First-principles data

[r2SCAN+rVV10] ZnF2(110) + 1 ZnF2 unit, reaction Zn* + 2 F* + Al(CH3)3(g) → ZnF(CH3)(g) + AlF(CH3)2(g) at the added Zn atom (originally bonded to 5 F), 1.65 nm² cell (remark: this method missed its lab check on which materials etch): overall reaction energy per atom removed = 1.01 eV
[rev-vdW-DF2//r2SCAN+rVV10] fivefold site on the (100) surface of ScF3, reaction Sc* + 3 F* + C2H6(g) → Sc vacancy + ScF2(C2H5)(g) + HF(g) at a top Sc atom (originally bonded to 5 F), 1.62 nm² cell (remark: r2SCAN+rVV10 missed its lab check on which materials etch; the vacancy's form may be peculiar to r2SCAN+rVV10): overall reaction energy per atom removed = 7.57 eV
[HSE06-D3(BJ)//r2SCAN+rVV10] fluorinated α-Al2O3(0001) with 10.2 F/nm², reaction Al* + 3 F* + 2 Sn(acac)2(g) → Al vacancy + AlF(acac)2(g) + 2 SnF(acac)(g) at a top Al atom (originally bonded to 3 F and 3 O), in a rebuilt form of the surface, 1.37 nm² cell (remark: r2SCAN+rVV10 missed its lab check on which materials etch; the starting site has a lower form; the surface has many rebuilt forms, and lower ones may exist): overall reaction energy per atom removed = 2.98 eV
[ωB97M-V//r2SCAN+rVV10] β-ZrF4 (-111) facet, reaction Zr* + 4 F* + 4 Al(CH3)3(g) → Zr vacancy + Zr(CH3)4(g) + 4 AlF(CH3)2(g) at a top Zr atom (originally bonded to 6 F), 1.80 nm² cell (remark: r2SCAN+rVV10 missed its lab check on which materials etch): overall reaction energy per atom removed = 4.12 eV
[HSE06-D3(BJ)//r2SCAN+rVV10] five-coordinate site of α-AlF3(01-12), reaction Al* + 3 F* + 3 H(Me2amd)(g) → Al vacancy + Al(Me2amd)3(g) + 3 HF(g) (Me2amd = N,N'-dimethylacetamidinate) at a top Al atom (originally bonded to 5 F), 1.92 nm² cell (remark: r2SCAN+rVV10 missed its lab check on which materials etch): overall reaction energy per atom removed = 5.96 eV
[r2SCAN+rVV10] (100) surface of HfF4, reaction Hf* + 4 F* + 3 Al(CH3)3(g) → Hf vacancy + HfF(CH3)3(g) + 3 AlF(CH3)2(g) at a top Hf atom (originally bonded to 6 F), 1.52 nm² cell (remark: this method missed its lab check on which materials etch): overall reaction energy per atom removed = 4.37 eV
[r2SCAN+rVV10] chlorinated m-HfO2(-111) with 9.2 Cl/nm², reaction Hf* + 4 Cl* + pyridine(g) → Hf vacancy + HfCl4(py)(g) (py = pyridine) at a top Hf atom (originally bonded to 4 O and 3 Cl), 1.31 nm² cell (remark: not checked against measurements; includes the strain of a crowded layer; may include a rearrangement of the surface): overall reaction energy per atom removed = 0.47 eV
[HSE06-D3(BJ)//r2SCAN+rVV10] a-HfF4, reaction Hf* + 4 F* + 4 CH4(g) → Hf vacancy + Hf(CH3)4(g) + 4 HF(g) at a top Hf atom (originally bonded to 6 F), 1.39 nm² cell (remark: r2SCAN+rVV10 missed its lab check on which materials etch; one site of one small amorphous model): overall reaction energy per atom removed = 12.07 eV